First-principles data

Compound; Case; Method; Remark; Oxygen K-edge XAS onset (0.25 Mb cross-section threshold) [eV]; Normalized first moment of the O K-edge XAS spectrum over 528–548 eV [eV]; X-ray absorption peak energy E_p (O K edge, 1st of 3 peaks) [eV]; O K-edge NEXAFS peak energy (2nd peak out of 3) [eV]; Photon energy at the 3rd of 3 O K-edge absorption maxima [eV]
a-InGaZnO₄ (cooling rate 270 K/ps); "O atom (neighbours Ga at 1.91 Å (which has 4 O), Zn at 1.97 Å (4 O), Zn at 2.05 Å (5 O), In at 2.63 Å (6 O); 1.75 Å from the defect) at an O vacancy (charge +2; the missing O was bonded to 1 In, 1 Ga and 1 Zn; nearest metals Ga at 1.7 Å, Zn at 2.4 Å, In at 2.9 Å, Zn at 3.1 Å and In at 3.6 Å), 1 eV broadening, energies calibrated against the measured ZnO peak"; r²SCAN with a full core hole; "such values missed their lab check; a learned potential made the glass; the structure isn't a minimum in HSE06"; 531.67; 538.30; 532.7; 535.2; 542.0